Simulation summary

When PdK2As2Se6 (P-3) is calculated with r2SCAN+rVV10, the m_e* is 1.10 m_e.